Calculated properties

ordered W0.75Mo0.25O3 (space group I4mm, #107), under 12 GPa pressure by mTASK (remark: doubtful) => mean electron mass 0.27 electron masses